DFT results

Compound  Case  Functional  Remark  Stable charge state across the In₀.₅Ga₀.₅As band gap [e]
near-interface As vacancy at Al₂O₃ on cation-terminated In₀.₅Ga₀.₅As(001)  7.9 Å inside In₀.₅Ga₀.₅As from interface 1, the cation-terminated top In₀.₅Ga₀.₅As (001) surface capped by Al₂O₃  HISS  one site in one model; shallow levels aren't counted  1